Computed values

crystal & symmetry & method & formation energy [eV per atom] \\
\hline
W2Ru2CN & #6 & r²SCAN+SOC & 0.13 \\